Li$_3$Mg$_2$In$_3$ in P$\bar{4}$m2, No. 115 / DFT-r2SCAN / magnetic moment per atom 0.00 Bohr magnetons per atom
HfTe$_5$ in Cmcm, No. 63 / vdW-DF3-opt2 / magnetic moment per atom 0.00 Bohr magnetons per atom
HfP2O7 in P21 / DFT-r2SCAN / magnetic moment per atom 0.00 Bohr magnetons per atom
Li2AuAlSb2 in No. 122 / DFT-HSE06 / magnetic moment per atom 0.00 Bohr magnetons per atom